## Hf4CuZn3 (P4/mmm), (110)-oriented surface, d_slab = 11.4 Å
DFT (PBEsol) results
electron work function: 4.3 eV

## Ca6AgGa5 (Cmmm), (100)-oriented surface, d_slab = 7.7 Å
DFT (PBEsol) results
remark: doubtful: the cells may differ in a second way, such as a distortion that only some of them made, so their differences needn't come from the stated change
electron work function: 3.4 eV